Within r²SCAN, ordered Mg0.5Zn0.5O (space group #123) (remark: doubtful: it includes the strain energy of another functional's geometry) is found to have an energy of mixing ΔE_mix (reference states: MgO and ZnO, both in space group Fm-3m) of -5.491 meV/atom.